1. YBiO$_{4}$ (space group P2/c): r2SCAN+rVV10 formation energy -2.3 eV per atom
2. wurtzite magnesium sulphide (space group P6$_{3}$mc): r2SCAN+rVV10 with the gap of HSE06, with independent particles highest principal long-wave refractive index 1.98, energy of the single oscillator that stands for its dispersion 7.9 eV
3. TiAl$_{9}$ (space group Cmmm), spin-orbit: if heavy: linear response in r2SCAN electron-phonon coupling λ 0.34
4. rocksalt germanium(II) sulfide (space group Fm-3m): at 0 K, the Pockels tensor largest clamped Pockels coefficient r 0.00 pm/V, clamped n³r over the permittivity along the field in the best direction 0.00 pm/V, largest clamped n³r 0.00 pm/V
5. Sr$_{7}$Ru$_{3}$O$_{13}$ (space group P4/mmm), double counting: following, bands: r2scan, kelvin: 600, wavelength: 633: r2SCAN+DMFT at 600 K with no U on the anions paramagnet's gap in DMFT's optics 0.0 eV, reflectance at 633 nm by DMFT 12 %, daylight transmittance of a 10 nm film by DMFT 82 %
6. Ag2CdSiTeS3 (space group Cm): PBEsol, with the gap widened to HSE06's electronic permittivity with the gap widened to HSE06's 6.6, static permittivity with the gap widened to HSE06's 10.1
7. MnPd$_{4}$ (space group I4/m): r²SCAN formation energy -0.3 eV per atom
8. YNiB$_{2}$ (space group Pnma): r²SCAN formation energy -0.5 eV per atom